First-principles data

Task: estimate the MACE-MPA-0 (machine-learned potential) result for AgCu3OS [R3m] (remark: doubtful: it relaxed to a cell whose proportions differ from the given one's by over 8%).
Answer: minimum optical phonon frequency ω_min at the Γ point (imaginary modes negative) 31.49 cm-1

Q: What does Vashishta (force field) give for alpha-cristobalite silica (external pressure of 3 GPa)?
A: The minimum optical phonon frequency ω_min at the Γ point (imaginary modes negative) is 78.68 cm-1.

Task: estimate the SevenNet-0+D3(BJ) (machine-learned potential) result for GaInSe2 [P-6m2].
Answer: minimum optical phonon frequency ω_min at the Γ point (imaginary modes negative) 18.15 cm-1

Task: estimate the rigid-ion Morse (force field) result for zirconium germanate [Cmmm].
Answer: minimum optical phonon frequency ω_min at the Γ point (imaginary modes negative) 137.3 cm-1

Q: What does PET-OMat-S (machine-learned potential) give for NbVHf2O8 [Pmm2]?
A: The minimum optical phonon frequency ω_min at the Γ point (imaginary modes negative) is -125.6 cm-1.

Q: What does MACE-MPA-0 (machine-learned potential) give for a sheet of gallium selenide (εyy = +3%, other strain components zero, y in-plane and ⊥ shortest lattice vector)?
A: The minimum optical phonon frequency ω_min at the Γ point (imaginary modes negative) is 54.89 cm-1.

Q: What does GGA-PBEsol give for AuLa [Cmcm] (-1% (001) biaxial strain)?
A: The minimum optical phonon frequency ω_min at the Γ point (imaginary modes negative) is 61.61 cm-1.

Q: What does GGA-PBE give for Li3NbS4 [P-43m]?
A: The minimum optical phonon frequency ω_min at the Γ point (imaginary modes negative) is 104.2 cm-1.

Task: estimate the GGA-PBEsol result for GeSbCl [P3m1].
Answer: minimum optical phonon frequency ω_min at the Γ point (imaginary modes negative) 17.59 cm-1

Task: estimate the PET-OMat-S (machine-learned potential) result for Ni3Co4TaSi4 [Pm].
Answer: minimum optical phonon frequency ω_min at the Γ point (imaginary modes negative) 65.27 cm-1

Task: estimate the GGA-PBE result for Al3PBiSb [P3m1].
Answer: minimum optical phonon frequency ω_min at the Γ point (imaginary modes negative) 38.18 cm-1

Q: What does EAM (force field) give for Ni2CoFe [R-3m]?
A: The minimum optical phonon frequency ω_min at the Γ point (imaginary modes negative) is 88.30 cm-1.

Q: What does GGA-PBEsol give for SnPI [Cm]?
A: The minimum optical phonon frequency ω_min at the Γ point (imaginary modes negative) is 23.44 cm-1.

Q: What does GGA-PBE give for magnesium hafnate [I4/mcm]?
A: The minimum optical phonon frequency ω_min at the Γ point (imaginary modes negative) is -275.7 cm-1.

Q: What does MACE-MPA-0 (machine-learned potential) give for Zr2PbSrO6 [I-42m] (+3% (001) biaxial strain)?
A: The minimum optical phonon frequency ω_min at the Γ point (imaginary modes negative) is -111.8 cm-1.

Task: estimate the Stillinger-Weber (force field) result for HgCdSTe [P3m1] (under uniaxial strain of +1% in the [0001] direction).
Answer: minimum optical phonon frequency ω_min at the Γ point (imaginary modes negative) 55.66 cm-1

Task: estimate the PET-OMat-S (machine-learned potential) result for ZnYSi [P-62m].
Answer: minimum optical phonon frequency ω_min at the Γ point (imaginary modes negative) 100.5 cm-1

Q: What does GFN1-xTB (tight binding) give for NiSi2 [Fm-3m] (+2.4% biaxial strain in the (001) plane)?
A: The minimum optical phonon frequency ω_min at the Γ point (imaginary modes negative) is 143.5 cm-1.

Q: What does SevenNet-l3i5 (machine-learned potential) give for Cu4SnSiO8 [F-43m]?
A: The minimum optical phonon frequency ω_min at the Γ point (imaginary modes negative) is -89.13 cm-1.

Task: estimate the SevenNet-l3i5 (machine-learned potential) result for BaLiAs [P-6m2].
Answer: minimum optical phonon frequency ω_min at the Γ point (imaginary modes negative) 58.67 cm-1

Task: estimate the LDA result for Ga3AlP4 [P-43m] (at the lattice parameters of AlIn3P4).
Answer: minimum optical phonon frequency ω_min at the Γ point (imaginary modes negative) 108.6 cm-1

Task: estimate the GGA-PBEsol result for cadmium telluride (+1.5% (001) biaxial strain).
Answer: minimum optical phonon frequency ω_min at the Γ point (imaginary modes negative) 138.4 cm-1

Task: estimate the PBE+D3(BJ) result for Ga2TeSe [P-6m2] (at 8 GPa).
Answer: minimum optical phonon frequency ω_min at the Γ point (imaginary modes negative) 37.18 cm-1

Q: What does PET-OMAD-S (machine-learned potential) give for zinc germanium nitride [P3m1] (under uniaxial strain of +0.8% in the [11-20] direction)?
A: The minimum optical phonon frequency ω_min at the Γ point (imaginary modes negative) is 120.0 cm-1.

Task: estimate the GGA-PBE result for gamma-titanium aluminide.
Answer: minimum optical phonon frequency ω_min at the Γ point (imaginary modes negative) 263.8 cm-1

Q: What does PET-OMat-S (machine-learned potential) give for AlGa3Sb2As2 [P3m1]?
A: The minimum optical phonon frequency ω_min at the Γ point (imaginary modes negative) is 37.14 cm-1.

Task: estimate the SevenNet-0 (machine-learned potential) result for Al2ScYN4 [P2/m].
Answer: minimum optical phonon frequency ω_min at the Γ point (imaginary modes negative) 114.8 cm-1

Q: What does revPBE give for TaHfC2 [P4/mmm]?
A: The minimum optical phonon frequency ω_min at the Γ point (imaginary modes negative) is 153.7 cm-1.

Q: What does SevenNet-0 (machine-learned potential) give for α-gallium (-0.5% (100) biaxial strain) (remark: doubtful: it relaxed to a cell whose proportions differ from the given one's by over 8%)?
A: The minimum optical phonon frequency ω_min at the Γ point (imaginary modes negative) is 58.59 cm-1.

Task: estimate the Stillinger-Weber (force field) result for Zn2SeTe [R3m].
Answer: minimum optical phonon frequency ω_min at the Γ point (imaginary modes negative) 76.20 cm-1

Task: estimate the MACE-MPA-0 (machine-learned potential) result for Hf3Si3N8 [Imm2].
Answer: minimum optical phonon frequency ω_min at the Γ point (imaginary modes negative) -194.3 cm-1

Task: estimate the PET-MAD-S 1.6 (machine-learned potential) result for Mo2W2ZrHf [Imm2].
Answer: minimum optical phonon frequency ω_min at the Γ point (imaginary modes negative) 125.7 cm-1